Computed values

When the (001) surface of CoPd2Ni5 (Immm) (15.0 Å film) is calculated with r2SCAN+rVV10, the density of states within about 0.2 eV of the Fermi level is 1.054 states/eV per atom, the spin polarisation near the Fermi level is -73.18 % and the largest spin moment on one atom is 1.996 μB.
We ran PET-OMAD-S (machine-learned potential) on Ti3Sn(1 0 0) surface (I4/mmm, No. 139) (8.0 Å thick film) and found that its surface energy is 1.7 J/m2.
We ran HSE06 on CsGaH2 (P21/m) and found that its calculated band gap is 1.5 eV.
When LiAl4InS4Se4 (P-42m, No. 111) is calculated with PBEsol0, the calculated band gap is 3.5 eV.
When Bi substituting for Ge in a sheet of Ge2AlTaO6 (1 in 6) is calculated with r2SCAN, the calculated widest gap near the Fermi level is 2.365 eV and the calculated gap between filled and empty levels is 0.716 eV.
We ran r2SCAN+rVV10 on Sn2InSbTe5 (P21, No. 4) and found that its lattice constant a is 4.324 Å, its lattice constant b is 14.16 Å and its lattice constant c is 9.976 Å.
When Nb_Ta in TaTcIrAl (F-43m, No. 216) (25% Nb substitution) is calculated with HSE06, the density of states within about 0.4 eV of the Fermi level is 0.018 states/eV per atom.
When the (11-20) surface of LaAgSeTe (R-3m) (11.8 Å film) is calculated with HISS (remark: doubtful: it includes the strain energy of another functional's geometry), the surface energy is 0.5 J/m2.